Computed values

At the DFT-PBEsol level, yttrium scandate (R3c, no. 161) shows a maximum zone-centre vibrational frequency of the computational cell of 640.0 cm-1.
According to SCAN, WNi3TiHf (R3m, no. 160) (remark: doubtful: it includes the strain energy of another functional's geometry) has an E_form of -0.2 eV atom⁻¹.